formula	symmetry	case	functional	remark	result
CdSe<sub>4</sub>Sn<sub>3</sub>	No. 166	(10-10) facet, 4.8 Å thick film	PET-OMAD-S (machine-learned potential)	doubtful: the cells may differ in a second way, such as a distortion that only some of them made, so their differences needn't come from the stated change	surface formation energy 0.30 J m⁻²
M-type GdTaO4	C2/c	Pb substituting for Ta, 1 in 4	hybrid DFT (HSE06)	doubtful: it includes the strain energy of another functional's geometry	energy of substitution 10.61 eV
Hf<sub>4</sub>SSe<sub>9</sub>Ta	No. 1	neutral Se vacancy (site 8 of 9), 30-atom host supercell	optB88-vdW	-	DOS near E<sub>F</sub> (about ±0.4 eV) 0.199 states/eV per atom
BeCd<sub>2</sub>SeTe<sub>2</sub>	No. 44	(100) facet, 8.4 Å thick film	hybrid DFT (HSE06)	-	electron affinity χ 3.43 eV